substitutional Fe on the Ga site near the a-SiO₂/a-InGaZnO₄ interface, model 2, 4.1 Å into the a-InGaZnO₄ from interface 1 by hybrid DFT (HSE06) (remark: one site in one model; the glass itself may hold the carrier; includes a wider rearrangement of the stack; an unsure charge correction) => defect level (+2/+1) above EV of a-InGaZnO₄ 0.61 eV, defect level (+1/0) above EV of a-InGaZnO₄ 0.93 eV
C_O-H complex near the a-Al₂O₃/a-InGaZnO₄ interface, 6.9 Å into the a-InGaZnO₄ from interface 1 by DFT (r2SCAN) (remark: one site in one model; one charge is only metastable; the glass itself may hold the carrier; the passivant doesn't stay bonded at the defect; includes a wider rearrangement of the stack; an unsure charge correction; its depth differs with its charge; the same calculation in HSE06 missed its lab check) => defect level (+7/+5) above EV of a-InGaZnO₄ 2.36 eV